Task: estimate the HSE06 + one-dimensional multiphonon theory result for an Ir_Ge center in rutile GeO2 (net magnetization 1 μB (q = 0), 0 μB (q = -1)) (remark: other routes probably dominate; such values missed their lab check badly, and real capture can be far faster).
Answer: direct multiphonon hole capture cross-section at 150 K, charge state -1 4e-22 cm², direct multiphonon hole capture cross-section at 450 K, charge state -1 1.2e-21 cm², hole capture coefficient Cp at 300 K by direct multiphonon capture, initial charge state -1 4.2e-15 cm³/s and Ea of the hole-capture cross-section σp(T) around 300 K (initial charge state q = -1) 0.04 eV